DFT results

Formula	Symmetry	Method	Energy above hull [meV/atom]	Cohesive energy [eV/atom]	Density [g/cm³]	observed
triclinic Nb2Ba6O11	No. 1	r2SCAN	0.0	6.05	5.86	Nb2Ba6O11 (phase not stated): density = 5.98 g/cm³ (given as specific gravity)